Q: What does r2SCAN+U give for Cs3Na2UCl9 [P-3m1]?
A: The electron mass m* in the basal (ab) plane is 21 m0.

Task: estimate the r2SCAN result for Li9Mg3(PO4)4F3 [P63].
Answer: electron mass m* in the basal (ab) plane 0.62 m0 and me*[001] 0.58 m0

Task: estimate the r2SCAN+rVV10 result for Ca3In2As4 [C2/c].
Answer: me*[001] 0.38 m0, b-axis electron effective mass 0.46 m0 and effective mass of electrons along the crystallographic a axis 1.1 m0

Task: estimate the r2SCAN result for AgPtPS2 [Cmc21].
Answer: me*[001] 0.27 m0, effective mass of electrons along the crystallographic a axis 0.29 m0 and b-axis electron effective mass 0.55 m0

Task: estimate the r2SCAN result for K2B10O14(OH)4·H2O [P-1].
Answer: effective mass of electrons at an angle of 13° to the crystallographic a axis 0.54 m0, me* at 13° from b 0.58 m0 and electron effective mass along a direction 6° from the reciprocal axis c* 0.65 m0

Task: estimate the r2SCAN+rVV10 result for CaUAs2 [R-3m].
Answer: electron mass m* in the basal (ab) plane 1.4 m0 and me*[001] 4.7 m0

Task: estimate the r2SCAN+rVV10 result for chromium thiophosphate [P-1].
Answer: effective mass of electrons at an angle of 4° to the crystallographic a axis 1.0 m0 and me* at 4° from b 6.2 m0

Q: What does r2SCAN+U give for Cu2FeAsO6 [P1]?
A: The effective electron mass at 20° to the [1−11] direction is 7.9 m0, the effective electron mass at 15° to the [11−1] direction is 20 m0 and the effective electron mass at 4° to the [1−1−1] direction is 34 m0.

Task: estimate the r2SCAN result for Ba3SeO6 [R-3].
Answer: electron mass m* in the basal (ab) plane 0.63 m0 and me*[001] 0.66 m0

Task: estimate the r2SCAN result for RbClF4 [I4/mcm].
Answer: electron mass m* in the basal (ab) plane 2.1 m0 and me*[001] 1.9 m0

Task: estimate the r2SCAN result for K3BaPu2O9 [Cm].
Answer: b-axis electron effective mass 4.0 m0 and effective mass of electrons along the crystallographic a axis 5.2 m0

Task: estimate the r2SCAN result for Ca3Zn(SeO3)4 [I41/a].
Answer: electron mass m* in the basal (ab) plane 2.3 m0 and me*[001] 3.5 m0